Calculated properties

At the r²SCAN level, monoclinic NbW5 (No. 12) shows an average of the 8 shortest interatomic distances from the Nb site of 2.776 Å.